Computed values

1. 4H-carborundum, complex formed by a Ga dopant on a Si site and a F dopant on a C site, 4H polytype, charge +1, spin 1/2, on the hexagonal site of Si and the quasi-cubic site of C, about C1 symmetry, nucleus: Si with 3 C at 1.85 to 1.86 Å, with the most spin: DD-PBE0 on HSE06 geometries (remark: this charge is never the stable one) Voronoi spin population of the atom 0.380 electrons
2. α-cristobalite SiO2(101) with 4.9 single silanols per nm², band of the symmetric Si-C stretch of CH3 bonded to Si (mixed with the symmetric Si-O stretch of O bonded to two Si; one mode per cell) at the reacting site before the step O-SiMe3* + HfCl4 → O-HfCl3* + SiMe3Cl (earlier: SiMe3(NMe2) binds at O-H and loses NMe2 as HNMe2), 1.6 nm² cell: rev-vdW-DF2 (remark: not checked against measurements; less sure, as it couples to atoms that were held) IR band intensity per simulation cell (electric field along the surface normal) 4.5 km/mol
3. InGaZnO4 quenched into the amorphous state at 3 K ps⁻¹, H that isn't a hydroxyl's at an O vacancy holding one H (charge 0; with one electron trapped on metals): r²SCAN (remark: not checked against measurements; a learned potential made the glass; such forms are almost never the stable ones; most sites may ionize in a larger cell; some sites aren't minima in HSE06; some sites have a separate and much higher structure than the next lower charge's) A_iso(¹H) (avg. of 13 sites) 80 MHz, isotropic part of the hydrogen-1 hyperfine tensor (lowest of 13 sites) 7.0 MHz, maximum ¹H Fermi contact term among 13 sites 195 MHz, ¹H isotropic HFCC std. dev. (1σ, 13 sites) 62 MHz, a_iso(¹H), mean of 3 sites with 1 In and 1 Ga bonded 58 MHz, a_iso(¹H), mean of 3 sites with 1 In and 1 Zn bonded 103 MHz
4. β-Si3N4(10-10) with 4.5 NH2 and 4.5 NH per nm², etch step (*N)Si(OH)3 + H2O(g) → *NH + Si(OH)4(g) (H2O breaking the last Si-N back bond; once the site has reacted with 2 H2O; the site also has a dative bond to *NH2), 1.32 nm² cell: transition-state theory on HSE06-D3(BJ)//r²SCAN+rVV10 with a ωB97M-V cluster correction (remark: r2SCAN+rVV10 missed its lab check on barriers; a barrierless path may exist; a higher saddle may lie on the way; a lower path may exist) log10 of the forward rate per vacant site (s⁻¹) from the gas at a reactant partial pressure of 1 Torr and 250 °C -3.4, log10 of the forward rate per vacant site (s⁻¹) from the gas at a reactant partial pressure of 1 Torr and 600 °C -1.1, log10 of the forward rate constant (s⁻¹) at 25 °C, starting from the adsorbed reactant -7.7, log10 of the forward rate constant (s⁻¹) at 250 °C, starting from the adsorbed reactant 0.9, log10 of the forward rate constant (s⁻¹) at 600 °C, starting from the adsorbed reactant 5.4
5. gaseous AlH(SMe), name: hydrido(methanethiolato)aluminium: binary-encounter-Bethe (BEB) theory on G0W0 levels//ωB97X-D3(BJ) (remark: this method missed its lab check) peak total electron-impact ionisation cross-section 11.4 Å²
6. amorphous oxide with a metal composition of In:Ga:Zn = 5:1:6, Zn atom (bonded to 4 O; 3.08 Å from the defect) at an O vacancy holding two H (charge +2; as one H on metal and a hydroxyl; the missing O was bonded to 1 In and 2 Zn; nearest metals Zn at 1.9 Å, Zn at 2.0 Å, In at 2.2 Å, Zn at 2.7 Å and Zn at 3.1 Å): LAK on r²SCAN geometries (remark: such values missed their lab check; a learned potential made the glass) ⁶⁷Zn quadrupolar coupling constant C_Q 22.8 MHz
7. m-hafnium dioxide, complex formed by interstitial H and a W dopant on a Hf site, total magnetization (μB): 1 for q = -2, 0 for q = -3: HISS (remark: the host also self-traps holes; such values missed their lab check) PL FWHM (0 K, hole capture, initial charge -3) 0.50 eV
8. silicon (100) surface (2×1) whose dimers each carry one hydrogen atom and one OH group, with all the groups on the same side of the row, C atom (in C6H19AlN3; bonded to 3 H and N; C-N 1.48 Å; one of 2 alike) of reacted Al(NMe2)3 (turned into C6H19AlN3 (with H from the slab, on O)), adsorbed at a surface density of 0.85 × 10¹⁴ per cm²: r²SCAN ΔSCF on r²SCAN+rVV10 geometries (remark: not checked against measurements; the surface is metastable, as it has a lower form; other products may be lower) C 1s core-level shift (CLS) with respect to carbon bonded to 3 H and one N in the free tris(dimethylamido)aluminium molecule 0.12 eV, initial-state part of the C 1s shift (relative to C bonded to 3 H and N in gaseous Al(NMe2)3) 1.25 eV, final-state (screening) part of the C 1s shift (relative to C bonded to 3 H and N in gaseous Al(NMe2)3) -1.13 eV